First-principles data

compound, symmetry, method, result
TiYSi2O7, "C2, #5", r²SCAN+U, effective mass of holes at 2° to the ab-plane normal 18 mₑ; effective mass of holes in the b direction 32 mₑ
francium silver plutonium sulfide FrAgPuS3, "Cmcm, #63", r²SCAN+rVV10, site-resolved magnetic moment (Ag) -0.05 Bohr magnetons; site-resolved magnetic moment (Pu) 4.12 Bohr magnetons